Calculations on NH2 on Mo(110) with r2SCAN+rVV10//rev-vdW-DF2 (remark: the same calculation in rev-vdW-DF2 missed its lab check) yield a formation energy relative to NH3(g) and H2(g) of -1.30 eV.
Calculations on H adatom on the Rh(111) surface with an initial O areal density of 6.0 nm⁻² (1.01 nm² cell) with optB88-vdW//rev-vdW-DF2 (remark: the same calculation in rev-vdW-DF2 missed its lab check on clean surfaces) yield a formation energy relative to H2(g) of -0.24 eV and a shift in adsorption energy vs. the clean surface (positive if weaker) of 0.22 eV.
Calculations on CCHCCH2O adsorbed on Ru(10-11) with RPBE//rev-vdW-DF2 (remark: the same calculation in rev-vdW-DF2 missed its lab check) yield a ΔEf (vs. CH4(g), H2O(g), H2(g)) of 5.18 eV.
With HSE06 (relaxed in HSE06), we obtain for interstitial F in amorphous InGaZnO4 (cooled at 3 K/ps) (at a site where it rests at charge -1 as a fluoride ion, with F bonded to Zn at 2.06 Å, Zn at 2.08 Å, Fermi level at the conduction band minimum, against ½F2) (remark: a learned potential made the glass; not checked against measurements; one site in one model) an E^f (q = -1) of -2.87 eV.
Calculations on Ni(C2H4)Cl adsorbed on Al/Ni-terminated NiAl(110) with RPBE//rev-vdW-DF2 (remark: the same calculation in rev-vdW-DF2 missed its lab check) yield a formation energy (reference phases: Ni(s), CH4(g), HCl(g), H2(g)) of 1.50 eV.
With r2SCAN+rVV10//rev-vdW-DF2, we obtain for Ir(CH2CHCCH2)Cp adsorbed on Ir(211) (remark: the same calculation in rev-vdW-DF2 missed its lab check) a formation energy w.r.t. Ir(s) + CH4(g) + H2(g) of 7.07 eV.